Computed values

[r2SCAN with HSE06 band edges] monoclinic ScSr2SbO6, antimony on the scandium site (Sb(Sc)) (remark: further charges may be stable): 0–0 transition energy for hole capture starting from charge state 0 = 3.23 eV, structural relaxation energy after a defect of charge 0 captures a hole = 0.97 eV, avg. phonon energy (h⁺ capture at q = 0) = 76 meV, lower bound on the HR factor for hole capture at charge 0 = 12.8, classical barrier height E_b for nonradiative h⁺ capture at q = 0 = 1.32 eV, free-to-bound emission peak (radiative hole capture, initial q = 0) = 2.26 eV